DFT results

1. α-quartz O₂Si (space group P3₂21), Sn_Si-Naᵢ complex, charge 0, spin 1/2, about C1 symmetry, nucleus: Na with 6 O at 2.19 to 2.42 Å, part of the defect, 2.89 Å from the atom with the most spin: DD-PBE0 on HSE06 geometries ²³Na NQCC -3.70 MHz, site spin magnetisation (Voronoi-cell integration) 0.000 electrons